According to r²SCAN, Rh6La2GeB (Pmmn) has a Ge 4s orbital occupancy per atom of 1.3, a DOS-weighted average of E − EF over occupied Ge 4s states of -9.62 eV, a Ge 4p orbital occupancy per atom of 2.8, a DOS-weighted average of E − EF over occupied Ge 4p states of -3.70 eV, a B 2p orbital occupancy per atom of 2.3 and a DOS-weighted average of E − EF over occupied B 2p states of -4.43 eV.